Cl2 La2 Sn1 (P-3m1, No. 164) | r2SCAN+rVV10 | enthalpy of formation: -2.0 eV atom⁻¹